PBE+rVV10L gives monoclinic Ag2As2S3Te2Se (Cm) (remark: doubtful: it includes the strain energy of another functional's geometry) an Ag2As2S3Te3–Ag2As2S3Se3 mixing energy (Cm endmembers as reference) of -2.413 meV atom⁻¹.